Calculated properties

rhombohedral Cd5 S1 Se2 Te2 (R3m)
functional: OFR2
density of states within about 0.2 eV of the Fermi level: 0.204 states/eV per atom

orthorhombic Y-Pd compound YPd (Cmcm), +2.4% uniaxial strain along [010]
functional: vdW-DF
density of states within about 0.2 eV of the Fermi level: 0.736 states/eV per atom
mean Fermi velocity: 4.588 10⁵ m/s
uniaxial stress, positive in tension: 1.693 GPa

trigonal gallium tin antimonide GaSnSb (P-3m1), -1.5% uniaxial strain along [1-100]
functional: r2SCAN
density of states within about 0.2 eV of the Fermi level: 0.018 states/eV per atom
energy relative to the unstrained cell: 1.564 meV/atom
uniaxial stress, positive in tension: -1.065 GPa

tetragonal Ge1 Sb4 Si1 Zn2 (I-42m)
functional: optB88-vdW
density of states within about 0.2 eV of the Fermi level: 0.106 states/eV per atom

SrMgAl3 (I-4m2)
functional: HSE06
density of states within about 0.2 eV of the Fermi level: 0.225 states/eV per atom
shear modulus (Hill average): 39.33 GPa
Young's modulus (Hill average): 93.75 GPa
elastic constant C11: 86.33 GPa
elastic constant C12: 32.18 GPa
elastic constant C13: 27.52 GPa

Heusler FeCo2Ga, +0.8% biaxial strain in the (001) plane
functional: HSE03
density of states within about 0.2 eV of the Fermi level: 0.676 states/eV per atom
spin polarisation near the Fermi level: -62.31 %
largest spin moment on one atom: 3.246 μB
energy relative to the unstrained cell: -1.069 meV/atom
mean in-plane stress, positive in tension: 0.565 GPa

tetragonal zirconium palladium antimonide Zr2PdSb3 (P-4m2), +3% biaxial strain in the (001) plane
functional: HSE06
density of states within about 0.2 eV of the Fermi level: 0.416 states/eV per atom
energy relative to the unstrained cell: 21.54 meV/atom
mean in-plane stress, positive in tension: 4.895 GPa

tetragonal Sb2 Sc1 Si2 Zr1 (P4mm)
functional: WC
density of states within about 0.2 eV of the Fermi level: 0.460 states/eV per atom

cubic Ti-Ir-Co-Al compound TiIrCoAl (F-43m), at 8 GPa
functional: r2SCAN+rVV10
density of states within about 0.2 eV of the Fermi level: 0.262 states/eV per atom
mean Fermi velocity: 4.625 10⁵ m/s
spin polarisation near the Fermi level: 99.98 %
largest spin moment on one atom: 1.227 μB

orthorhombic Mo-Ir compound MoIr5 (Cmmm), at 8 GPa
functional: HSE12s
density of states within about 0.2 eV of the Fermi level: 0.477 states/eV per atom

SrLaCu2P2 (P-3m1), on the lattice of SrLaPt2P2
functional: vdW-DF2
density of states within about 0.2 eV of the Fermi level: 0.358 states/eV per atom

trigonal B1 Ga3 N2 P2 (P3m1), on the lattice of Al3BN2P2
functional: r2SCAN
density of states within about 0.2 eV of the Fermi level: 0.045 states/eV per atom

cubic Ti-Ir-Al compound TiIr2Al (Fm-3m)
functional: HSE06
density of states within about 0.2 eV of the Fermi level: 0.850 states/eV per atom
mean Fermi velocity: 2.634 10⁵ m/s

Hf2InGa (P4/mmm)
functional: HISS
density of states within about 0.2 eV of the Fermi level: 0.433 states/eV per atom
shear modulus (Hill average): 67.48 GPa
Young's modulus (Hill average): 169.3 GPa
elastic constant C11: 217.1 GPa
elastic constant C12: 62.54 GPa
elastic constant C13: 69.91 GPa

hexagonal zirconium tungsten nitride Zr2W3N5 (P-6m2), on the lattice of Ti2W3N5
functional: LDA
density of states within about 0.2 eV of the Fermi level: 0.287 states/eV per atom

hexagonal S2 Se2 V1 W1 (P-6m2)
functional: rVV10
density of states within about 0.2 eV of the Fermi level: 0.155 states/eV per atom
spin polarisation near the Fermi level: -37.46 %
shear modulus (Hill average): 29.37 GPa
Young's modulus (Hill average): 73.90 GPa
elastic constant C11: 171.5 GPa
elastic constant C12: 49.52 GPa

ZrV4W (F-43m), at 6 GPa
functional: optB88-vdW
density of states within about 0.2 eV of the Fermi level: 1.391 states/eV per atom

rhombohedral Ge1 Sn9 (R3m)
functional: r2SCAN
density of states within about 0.2 eV of the Fermi level: 0.048 states/eV per atom

LaAg2Al2 (I4/mmm)
functional: PBEsol+SOC
density of states within about 0.2 eV of the Fermi level: 0.638 states/eV per atom

rhombohedral Ru-Pt compound Ru2Pt (R32)
functional: PBEsol
density of states within about 0.2 eV of the Fermi level: 1.104 states/eV per atom
Drude plasma energy (mean over directions): 5.294 eV
Drude plasma energy (in the basal plane): 5.072 eV
Drude plasma energy (along c): 5.713 eV
resistivity times mean free path, ρλ (mean over directions): 6.934 10⁻¹⁶ Ω m²
resistivity times mean free path, ρλ (in the basal plane): 8.074 10⁻¹⁶ Ω m²

orthorhombic titanium gallium silicide TiGaSi (Cmcm), +2.4% biaxial strain in the (001) plane
functional: LDA
density of states within about 0.2 eV of the Fermi level: 0.508 states/eV per atom
energy relative to the unstrained cell: 11.32 meV/atom
mean in-plane stress, positive in tension: 5.231 GPa

hexagonal Ni-Sn compound NiSn (P63/mmc)
functional: r2SCAN
density of states within about 0.2 eV of the Fermi level: 0.501 states/eV per atom
mean Fermi velocity: 7.239 10⁵ m/s

orthorhombic Si2 Te1 (Cmcm), at 4 GPa
functional: optB88-vdW
density of states within about 0.2 eV of the Fermi level: 0.216 states/eV per atom

cubic Ni-In compound Ni2In (Fd-3m)
functional: HSE06
density of states within about 0.2 eV of the Fermi level: 0.702 states/eV per atom